Computed values

AlCuTi2 (P3m1, no. 156), neutral Va_Ti (site 2 of 4), 32-atom cell; DFT (r2SCAN); average outward relaxation of the first-neighbor shell around the defect -0.043 Å; largest host-atom relaxation distance 0.836 Å
Mg4S5Se3Zn4 (P3m1, no. 156), neutral Va_Se (site 3 of 3), 48-atom cell; DFT (r2SCAN); average outward relaxation of the first-neighbor shell around the defect -0.323 Å; largest host-atom relaxation distance 0.324 Å
C3HfTi5 (C2/m, no. 12), neutral Va_Hf, 36-atom cell; DFT (r2SCAN); average outward relaxation of the first-neighbor shell around the defect -0.021 Å; largest host-atom relaxation distance 0.130 Å
Se (P2_12_12_1, no. 19), neutral Va_Se (site 4 of 4), 32-atom cell; r2SCAN+D3(BJ); average outward relaxation of the first-neighbor shell around the defect -0.357 Å; largest host-atom relaxation distance 1.014 Å
NbRu3TaTi (P4mm, no. 99), neutral Ta_Ti, 24-atom cell; DFT (r2SCAN); average outward relaxation of the first-neighbor shell around the defect 0.012 Å; largest host-atom relaxation distance 0.024 Å
Cs3O4Os (I4/mmm, no. 139), neutral Va_Cs (8-fold site), 32-atom cell; DFT (r2SCAN); average outward relaxation of the first-neighbor shell around the defect 0.176 Å; largest host-atom relaxation distance 0.233 Å
Al2Co8NbTi (P3m1, no. 156), neutral Co_Al (next to 3 Al, 12 Co and 1 Ti), 36-atom cell; DFT (r2SCAN) (remark: doubtful); average outward relaxation of the first-neighbor shell around the defect -0.028 Å; largest host-atom relaxation distance 0.141 Å
Al4Rh3Ru (Pmmm, no. 47), neutral Va_Ru, 32-atom cell; DFT (r2SCAN); average outward relaxation of the first-neighbor shell around the defect -0.043 Å; largest host-atom relaxation distance 0.057 Å
CrMg2S8Y3 (R-3m, no. 166), neutral Va_Mg, 28-atom cell; DFT (r2SCAN); average outward relaxation of the first-neighbor shell around the defect 0.034 Å; largest host-atom relaxation distance 0.266 Å
SiV6W (Pm-3, no. 200), neutral Va_V, 32-atom cell; DFT (r2SCAN); average outward relaxation of the first-neighbor shell around the defect -0.010 Å; largest host-atom relaxation distance 0.325 Å
Ag2S6SbV3 (P-62m, no. 189), neutral Va_V, 36-atom cell; DFT (r2SCAN); average outward relaxation of the first-neighbor shell around the defect 0.029 Å; largest host-atom relaxation distance 0.260 Å
Cu4NiPt3 (Amm2, no. 38), neutral Va_Cu (next to 7 Cu, 1 Ni and 4 Pt), 32-atom cell; DFT (r2SCAN); average outward relaxation of the first-neighbor shell around the defect -0.023 Å; largest host-atom relaxation distance 0.044 Å
FeNa2Se2 (Ibam, no. 72), neutral Va_Se, 30-atom cell; hybrid DFT (HSE06) (remark: not the ground state); average outward relaxation of the first-neighbor shell around the defect 0.195 Å; largest host-atom relaxation distance 0.712 Å
Ga2InN6Sc3 (Amm2, no. 38), neutral Va_Ga (site 2 of 2), 24-atom cell; DFT (r2SCAN); average outward relaxation of the first-neighbor shell around the defect 0.196 Å; largest host-atom relaxation distance 0.251 Å
NbPd12Sn3 (P4/mmm, no. 123), neutral Sn_Pd (site 2 of 5), 32-atom cell; DFT (r2SCAN); average outward relaxation of the first-neighbor shell around the defect -0.001 Å; largest host-atom relaxation distance 0.033 Å
Ca2Au3Zn6 (P31m), neutral Ca-on-Zn antisite (8-fold site), 33-atom cell; DFT (r2SCAN); average outward relaxation of the first-neighbor shell around the defect 0.311 Å; largest host-atom relaxation distance 0.717 Å